First-principles data

When RhPd4Ni4 (space group I4/mmm) is calculated with DFT (PBEsol), the density of states within about 0.2 eV of the Fermi energy is 1.413 states/eV per atom, the spin polarization near E_F is -65.37 % and the largest on-site spin moment is 0.934 Bohr magnetons.